Calculated properties

HISS gives the (100) surface of BaNiAuP in P4/nmm (3.9 Å film) an E$_{vac}$ − E$_{VBM}$ of 4.86 eV.
r2SCAN+rVV10 gives the (11-20) face of RbMgCrF$_6$ in P312 (7.8 Å film) an E$_{vac}$ − E$_{VBM}$ of 6.57 eV.
GGA-PBEsol gives the (11-20) surface of PbSe in P63/mmc (8.4 Å film) an E$_{vac}$ − E$_{VBM}$ of 4.48 eV.
GGA-PBEsol predicts that the (110) surface of MgZn2Te3 in C2221 (11.8 Å film) has an E$_{vac}$ − E$_{VBM}$ of 5.55 eV.
LDA predicts that the (11-20) face of MgPb$_2$SSe$_2$ in P3m1 (10.2 Å film) has an E$_{vac}$ − E$_{VBM}$ of 5.06 eV.
HSE predicts that the (010) face of SrZnO$_2$ in Pnma (8.3 Å film) has an E$_{vac}$ − E$_{VBM}$ of 5.00 eV.
r2SCAN+rVV10+SOC predicts that a nanosheet of Bi$_2$SbGaTe$_6$ in Pm (2 layers) (remark: doubtful) has an E$_{vac}$ − E$_{VBM}$ of 5.04 eV.
r²SCAN gives the (100) surface of Rb2AsOF5 in I4mm (8.9 Å film) an E$_{vac}$ − E$_{VBM}$ of 6.51 eV.
GGA-PBEsol predicts that the (010) face of Cd$_3$S$_2$Te in Fdd2 (12.8 Å film) has an E$_{vac}$ − E$_{VBM}$ of 5.67 eV.
HSE predicts that As substituting for P in a sheet of GeP (1 in 18) has an E$_{vac}$ − E$_{VBM}$ of 6.04 eV.
HISS gives the (11-20) surface of CaZnAsH in R-3m (4.1 Å film) an E$_{vac}$ − E$_{VBM}$ of 5.23 eV.
TASK predicts that the (11-20) face of layered LiRhO$_2$ in R-3m (9.1 Å film) has an E$_{vac}$ − E$_{VBM}$ of 3.77 eV.
HSEsol gives the (11-20) face of In$_2$GaPSb$_2$ in P3m1 (4.4 Å film) an E$_{vac}$ − E$_{VBM}$ of 5.42 eV.
r²SCAN gives a (001)-oriented slab of Tl$_2$ZrBr$_6$ (about 12 Å thick (on the ordered crystal's own axes), with I for the outermost Br) an E$_{vac}$ − E$_{VBM}$ of 6.56 eV.
LDA gives the (010) face of Si in C2/m (7.7 Å film, hydrogen-capped) an E$_{vac}$ − E$_{VBM}$ of 5.45 eV.
r²SCAN predicts that the (110) surface of TiRhAs in F-43m (10.3 Å film) has an E$_{vac}$ − E$_{VBM}$ of 4.15 eV.